Computed values

Crystal & Space group & System & Theory & Zero phonon line (hole capture at charge -1) [eV] & Relaxation energy (hole capture at charge -1) [eV] & Mean phonon energy (hole capture at charge -1) [meV] & Lower bound on the Huang Rhys factor (hole capture at charge -1) & Classical barrier to nonradiative capture (hole capture at charge -1) [eV] & Emission peak if radiative (hole capture at charge -1) [eV] \\
\hline
BaSnF6 & R-3 & Sb on Sn's site & r²SCAN with HSE06 band edges & 5.47 & 1.85 & 48 & 38.6 & 1.77 & 3.62 \\